DFT results

- XeF2 adsorbed on hydroxylated monoclinic HfO2(001), with 7.6 bridging OH per nm², coverage 0.95 per nm², reacted: split into Xe (unbound) and 2 × F (on Hf), 2 Xe-F bonds opened: HSE06-D3//r2SCAN+rVV10 (remark: not checked against measurements; other products may be lower) E_ads for reactive adsorption from the gas phase (negative if exothermic) -1.78 eV
- Ta(NMe2)5 adsorbed on bare GaN(10-10), coverage 0.55 per nm², reacted: split into TaC8H24N4 (on Ga and N) and C2H6N (on Ga), 1 Ta-N bond opened: r2SCAN+rVV10 (remark: not checked against measurements; other products may be lower) E_ads for reactive adsorption from the gas phase (negative if exothermic) -2.68 eV
- HCOOH on hydroxylated β-Ga2O3(010) carrying 5.8 on-top and 5.8 bridging OH groups per square nanometre, coverage 0.73 per nm², reacted: split into CHO2 (on Ga) and H (on O), 1 O-H bond opened: RPBE-D3//r2SCAN+rVV10 (remark: not checked against measurements; other products may be lower) E_ads for reactive adsorption from the gas phase (negative if exothermic) -1.07 eV